DFT results

- amorphous 3:2:1 indium-gallium-zinc oxide, O vacancy with one H 3.4 Å away (charge 0; as H on metal; the missing O was bonded to 1 Ga and 3 Zn; the metals nearest to the vacant site are Zn at 1.7 Å, Ga at 1.8 Å, Zn at 2.0 Å, In at 3.2 Å and Ga at 3.5 Å): LAK on r2SCAN geometries (remark: not checked against measurements; a learned potential made the glass; this form is never the stable one in HSE06) square root of the second central moment of the full EPR spectrum due to In, Ga and H hyperfine interactions 67.9 mT, standard deviation of the full EPR spectrum due to In, Ga and H hyperfine splittings excluding the largest-contributing nucleus 6.8 mT, normalized participation ratio of the spin density (~170-atom cell) 0.041